Simulation summary

| Crystal | Space group | Case | Method | WF [eV] |
|---|---|---|---|---|
| Ni5SiB | P4/nbm, tetragonal | (112) surface plane, nonmagnetic calculation | DFT (r2SCAN) | 4.77 |